[ωB97M-V/SMD//B3LYP-D4] first intermediate in the aqueous oxidation of the Si-Sn bond of SiH2(OH)-SnH3 (a cluster model of SiGeSn) by HO2⁻, 3 further explicit waters, etchant at 1 mol/L, multistep oxidation; at this point: adduct: Si-Sn Wiberg bond order (bond to the leaving group) = 0.85, intrinsic atomic orbital charge on the central Si = 0.87 e, intrinsic atomic orbital charge on the leaving Sn = 0.35 e
[ωB97M-V/SMD//B3LYP-D4] first intermediate (INT1) of the SiH3-SnH3 + OH⁻ reaction in water (Si–Sn bond cleavage, cluster model of SiGeSn), 3 further explicit waters, etchant at 1 mol/L, associative path; at this point: adduct: Si-Sn Wiberg bond order (bond to the leaving group) = 0.91, intrinsic atomic orbital charge on the central Si = 0.52 e, intrinsic atomic orbital charge on the leaving Sn = 0.40 e, Si-O Wiberg bond order (new bond) = 0.36
[ωB97M-V/SMD//B3LYP-D4] third transition state in the aqueous cleavage of the Si-Sn bond of SiF3-SnH3 (a cluster model of SiGeSn) by water, 3 further explicit waters, in pure water, associative path; at this point: Si-Sn breaks: Si-Sn Wiberg bond order (bond to the leaving group) = 0.36, intrinsic atomic orbital charge on the central Si = 1.96 e, intrinsic atomic orbital charge on the leaving Sn = -0.03 e